Simulation summary

Ba2HfNbSe6 (P4/mmm); DFT (PBEsol); average volume per atom: 26.8 Å^3/atom
W5Mn3 (I4/mmm); MS-B86bl; calculated band gap: 0.00 eV
As<sub>3</sub>GaIn<sub>5</sub>N<sub>3</sub> (P3m1, trigonal); rev-vdW-DF2; density of electronic states g(E) within roughly 0.4 eV on either side of the Fermi level: 0.309 states/eV per atom
Li<sub>2</sub>LuNaP<sub>2</sub> (P-3m1, trigonal); TASK; orientationally averaged effective hole mass (harmonic average): 0.366 m_0
Pt4Ag3 (R3); hybrid DFT (HSE06) (remark: doubtful: it includes the strain energy of another functional's geometry); formation enthalpy: -0.02 eV per atom
B<sub>2</sub>InNSb<sub>2</sub> (P3m1, trigonal); DFT (r2SCAN); average volume per atom: 17.6 Å^3/atom
HgMg<sub>2</sub>MnTe<sub>4</sub> (P3m1, trigonal); hybrid DFT (HSE06) (remark: not the ground state); lowest photon energy hν with α ≥ 10 μm⁻¹: 3.136 eV; spectral reflectance at 589 nm: 20.56 %; refractive index at a wavelength of 589 nm: 2.626; imaginary refractive index (589 nm): 0.271; refractive index at a wavelength of 193 nm: 2.051; imaginary refractive index (193 nm): 2.124
Ba<sub>2</sub>CuGa<sub>4</sub>Ir (Amm2, orthorhombic); PET-MAD-S 1.6 (machine-learned potential); bulk modulus B<sub>0</sub>: 58 GPa
Cl<sub>6</sub>Ge<sub>2</sub>Pb (C2/m, monoclinic), uniaxial strain ∥ [100]: -2%; LMBJ; electron effective mass m*: 0.68 m_0
Fe4Pt4Ni (I4/mmm), at 4 GPa; HSE12; density of electronic states g(E) within roughly 0.2 eV on either side of the Fermi level: 0.304 states/eV per atom; near-E<sub>F</sub> spin polarization: -41.53 %; maximum spin magnetic moment on a single atom: 3.486 Bohr magnetons
NiCo2Cu2Al (Imm2); HSEsol; calculated band gap: 0.00 eV
LaTe<sub>2</sub>Tl (R-3m, rhombohedral); DFT (r2SCAN); density: 6.486 g cm⁻³; nearest-neighbor distance averaged over all atoms: 3.312 Å; cell parameter a: 4.671 Å; lattice parameter c: 24.33 Å; ⟨d⟩ from the Te site to its 6 NNs: 3.379 Å
Sr2MnF6 (Cmce); PBEsol+DMFT; largest paramagnetic-state d-shell local moment at long times: 4.919 Bohr magnetons; instantaneous d-shell moment (maximum over sites): 4.927 Bohr magnetons
AlMo<sub>2</sub>Rh (P4/mmm, tetragonal); r2SCAN+rVV10; density of electronic states g(E) within roughly 0.2 eV on either side of the Fermi level: 0.556 states/eV per atom; mean Fermi speed: 2.968 10⁵ m/s
CoZnZr<sub>2</sub> (P4/mmm, tetragonal); hybrid DFT (HSE06) (remark: not the ground state; doubtful); density of electronic states g(E) within roughly 0.2 eV on either side of the Fermi level: 0.538 states/eV per atom; mean Fermi speed: 3.848 10⁵ m/s; c<sub>11</sub>: 195.3 GPa; c<sub>12</sub>: 116.2 GPa; c<sub>13</sub>: 100.9 GPa; c<sub>33</sub>: 176.3 GPa
Pt<sub>3</sub>W (P6<sub>3</sub>/mmc, hexagonal); DFT (r2SCAN); spectral reflectance at 589 nm: 58.98 %; refractive index at a wavelength of 589 nm: 4.152; imaginary refractive index (589 nm): 3.734; refractive index at a wavelength of 193 nm: 1.406; imaginary refractive index (193 nm): 2.152